compound & system & functional & remark & result \\
\hline
α-cristobalite SiO2(101) with 4.9 single silanols per nm² & etch step (*CH2)SiF(CH3)2 + HF(g) + NH3(g) → *CH3 + NH3(g) + SiF2(CH3)2(g) (HF breaking the last Si-C back bond, with NH3 as the proton's relay), 1.63 nm² cell & rev-vdW-DF2//r2SCAN+rVV10 & not checked against measurements & overall reaction energy (isolated reactants to isolated products) -1.10 eV; reaction energy before product desorption (relative to isolated reactants) -2.13 eV; E_des (both gaseous products together) 1.03 eV \\
intermediate of the gas-phase ligand exchange Zr(N(CH3)2)4 + AlH3 → ZrH(N(CH3)2)3 + AlH2(N(CH3)2) & on the singlet surface, new bonds made with the old ones still present & r2SCAN-D4//ωB97X-D3(BJ) & not checked against measurements & ΔH(298 K) relative to separated reactants -169.3 kJ mol⁻¹ \\